the study of a defect (r2SCAN, against HSE06's band edges) run on Th2ZrO6 in C2/c, O vacancy finished: energy of formation of the defect with the Fermi energy at the gap centre, in the growth limit that favours it = -1.87 eV
the study of a defect (r2SCAN+rVV10, against HSE06's band edges, with one trapped carrier's self-interaction removed) run on CdBeS2 in I-42d, P on S's site finished: energy of formation of the defect with the Fermi energy at the gap centre, in the growth limit that favours it = 1.01 eV